crystal & measured & method & longitudinal speed of sound in a polycrystal [km/s] & transverse speed of sound in a polycrystal [km/s] & elastic Debye temperature [K] \\
\hline
R8 germanium & Ge (Fd-3m): longitudinal speed of sound = 5.41 km/s, transverse speed of sound = 3.1 km/s (293 K), Debye temperature = 374 K & GFN1-xTB (tight binding) & 4.427 & 2.522 & 295.9 \\